## WMoRu2 in P4/mmm
r2SCAN meta-GGA results
density: 13.66 g/cm³
mean distance to the nearest neighbour: 2.734 Å
lattice constant a: 2.772 Å
lattice constant c: 7.624 Å
mean distance from the Ru site to its 12 nearest neighbours: 2.747 Å

## Sr5Te3SSe in Cm
DFT (PBEsol) results
remark: without LO-TO splitting
highest zone-center phonon: 186 cm⁻¹